When sulfur interstitial migration in Ru2Al3 in I4/mmm (at the highest saddle for diffusion in three dimensions, S next to 2 Al and 3 Ru) is calculated with r2SCAN, the Bader charge on S is -1.34 e and the S Bader volume is 15.3 Å3.

When sulfur interstitial migration in IrO2 (iridium oxide) in P4_2/mnm (at rest S takes a site of O and pushes that atom out, at the highest saddle for diffusion in three dimensions, S next to 1 O, host O displaced off the lattice sites) is calculated with r2SCAN, the Bader charge on S is 0.94 e and the S Bader volume is 11.6 Å3.

When an additional S atom in a-Ru50Ta50 (in one cell, at the most stable site, with nearby atoms Ru 2.26, Ru 2.27, Ru 2.36, Ta 2.36, Ta 2.52, Ta 2.53, Ru 2.63 Å away) is calculated with r2SCAN (remark: a learned potential made the glass), the Bader charge on S is -1.02 e, the estimated partial volume per S atom is 11.8 Å3 and the largest displacement magnitude among host atoms (on Ta) is 0.53 Å.

We ran r²SCAN on r²SCAN+rVV10 geometries on a surface S atom (bonded to Zn, and to Si of the adsorbate; 1.8 Å above the adsorbate-free surface's top heavy atom) beside reacted SiCl4 (split into Cl3Si (on S and Zn) and Cl (on Zn)) on bare zinc-blende ZnS(110) (coverage 0.82 per nm²) (remark: other products may be lower) and found that its ground-state partial charge on S from Bader analysis is -1.15 e and its S Bader charge (core-hole state, incl. hole charge) is -0.66 e.